Crystal	Symmetry	System	Theory	Remark	Stretching force constant between Cl and Sn (the nearest Sn among the neighbors of Cl and of its starting site) [eV/Å²]	Stretching force constant between Cl and Sn (the 2nd to 3rd nearest Sn among the neighbors of Cl and of its starting site) [eV/Å²]	Stretching force constant between Cl and O (the nearest O among the neighbors of Cl and of its starting site) [eV/Å²]
rutile SnO2	P4_2/mnm, No. 136	point defect Cl_O, net charge +1 e	hybrid DFT (HSE06)	its small supercell probably lowers the symmetry; rough, as an atom is too loosely held to be harmonic	9.2	8.0	4.3